Simulation summary

bare Ru(0001) versus amorphous SiO2 with 4.1 Si-CH3 per nm², initial uptake of tricarbonyl(trimethylenemethane)ruthenium after the inhibitor aniline (100 Pa; a full layer wherever it stays), precursor at 10 Pa by transition-state theory on rev-vdW-DF2//r2SCAN+rVV10 (no better than guessing on published processes) (remark: this method missed its lab check on sticking probabilities; first steps on ideal surfaces, not a film's selectivity; one patch of a glass that a learned potential made; the slab may have a lower form; this approach missed its lab check on selectivity; uptake on Ru(0001) may be too high; uptake on methylated SiO2 is rough) => log10 of the uptake rate on Ru(0001) over that on methylated SiO2 (150 °C) 19.4, log10 of the uptake rate on Ru(0001) over that on methylated SiO2 (250 °C) 16.1, log10 of the uptake rate on Ru(0001) over that on methylated SiO2 (350 °C) 13.8
PhMe adsorbed on Mo(110) by detailed balance with unit sticking on RPBE//rev-vdW-DF2 (remark: the same calculation in rev-vdW-DF2 missed its lab check on binding energies) => log10 of the desorption rate constant in s⁻¹ (200 °C) 9.7, log10 of the desorption rate constant in s⁻¹ (300 °C) 11.2, log10 of the desorption rate constant in s⁻¹ (400 °C) 12.3
amorphous InGaZnO_x (In/Ga/Zn molar ratio 5/1/6), O atom (of a hydroxyl; neighbours Zn at 1.94 Å (which has 4 O), Zn at 2.22 Å (5 O), In at 2.26 Å (6 O); H at 0.991 Å; 0.99 Å from the defect) at interstitial H (charge +1; as a hydroxyl; nearest metals Zn at 2.2 Å, Zn at 2.3 Å, Zn at 2.4 Å, In at 2.8 Å and In at 2.9 Å) by r2SCAN ΔSCF (remark: a learned potential made the glass; without the cell's charged background, about 0.2 eV higher per unit of positive charge) => core-level O 1s binding-energy shift (relative to its element's mean in the defect-free film) 1.33 eV
low-density a-InGaZnO4 (ρ = 5.53 g/cm³), O atom (bonded to 1 In and 2 Ga; 3.97 Å from the defect) (the higher in shift of 2 such) at interstitial H (charge +1; as a hydroxyl; nearest metals Zn at 2.3 Å, Zn at 2.4 Å, In at 2.5 Å, Ga at 2.7 Å and Ga at 3.4 Å) by r2SCAN (remark: not checked against measurements; a learned potential made the glass; without the cell's charged background, about 0.2 eV higher per unit of positive charge; with the core hole its sign may differ) => initial-state O 1s binding-energy shift (relative to its element's mean in the defect-free film) 0.52 eV, initial-state O 1s binding-energy shift (relative to the same atom without the defect) 0.05 eV